Calculations on one adsorbed Bi atom on an Ta(110) substrate with GGA-PBEsol (remark: the same calculation in r2SCAN+rVV10 missed its lab check on barriers) yield a surface migration energy by the hopping mechanism, easiest direction of 0.376 eV.
Calculations on a single adatom of Y on a one-layer-thick MoTe₂ sheet with GGA-PBEsol (remark: the same calculation in r2SCAN+rVV10 missed its lab check on barriers; a closer site of lower spin may have been missed) yield a surface migration energy by the hopping mechanism, easiest direction of 0.492 eV.
With rev-vdW-DF2, we obtain for a single Mn adatom on monolayer WSe2 under 3% of biaxial tension (remark: the same calculation in r2SCAN+rVV10 missed its lab check on barriers; a closer site of lower spin may have been missed) a surface migration energy by the hopping mechanism, easiest direction of 0.147 eV.
With GGA-PBEsol, we obtain for one Ru atom adsorbed on the Ag(111) slab with an applied equibiaxial tensile strain of 1.5% (remark: not checked against measurements) a surface migration energy by the hopping mechanism, easiest direction of 0.036 eV.
With rev-vdW-DF2, we obtain for one adsorbed Si atom on the bare (110) surface of RuAl (remark: the same calculation in r2SCAN+rVV10 missed its lab check on barriers) a surface migration energy by the hopping mechanism, easiest direction of 1.237 eV.
With RPBE, we obtain for one adsorbed Ag atom on an Pt(100) substrate (remark: the same calculation in r2SCAN+rVV10 missed its lab check on barriers) a surface migration energy by the hopping mechanism, easiest direction of 0.419 eV and an activation barrier for atomic exchange between the adatom and the surface layer of 0.786 eV.
With r2SCAN+rVV10, we obtain for an individual tungsten adatom on a two-monolayer pseudomorphic rhenium film on Ru(0001) (remark: not checked against measurements; the added element's arrangement is assumed) a surface migration energy by the hopping mechanism, easiest direction of 0.405 eV.
With r2SCAN+rVV10, we obtain for one adsorbed Bi atom on an Nb(110) substrate (remark: this method missed its lab check on barriers) a surface migration energy by the hopping mechanism, easiest direction of 0.299 eV.
Calculations on one adsorbed B atom on an Au(111) substrate with RPBE (remark: the same calculation in r2SCAN+rVV10 missed its lab check on barriers) yield a surface migration energy by the hopping mechanism, easiest direction of 0.088 eV.
With RPBE, we obtain for Co/Cu(110) (single adatom, 1.5% biaxial compression) (remark: not checked against measurements) a surface migration energy by the hopping mechanism, easiest direction of 0.329 eV, a hopping diffusion barrier E_hop along the next-easiest direction after the easiest of 1.276 eV and an activation barrier for atomic exchange between the adatom and the surface layer of 0.258 eV.
With RPBE, we obtain for one adsorbed Bi atom on an Pd(100) substrate (remark: the same calculation in r2SCAN+rVV10 missed its lab check on barriers; the program warned about an electronic state; the slab's magnetism may be an artefact) a surface migration energy by the hopping mechanism, easiest direction of 0.921 eV and an activation barrier for atomic exchange between the adatom and the surface layer of 0.979 eV.
Calculations on Al/W(110) (single adatom, 1.5% biaxial compression) with r2SCAN+rVV10 (remark: not checked against measurements) yield a surface migration energy by the hopping mechanism, easiest direction of 0.588 eV.